Simulation summary

Si on C's site in rock-salt TaC [Fm-3m] was studied in DFT (r2SCAN) (remark: not checked against measurements), where its isotropic principal value of the elastic dipole (positive if it expands the crystal) equals 23.0 eV.

A Ti interstitial defect (Ti_i) in 3C-SiC [F-43m, #216] (ground-state configuration along the migration path) was studied in DFT (PBEsol) (remark: not checked against measurements), where its isotropic principal value of the elastic dipole (positive if it expands the crystal) (charge +4, Fermi level at the valence band top) equals 23.3 eV.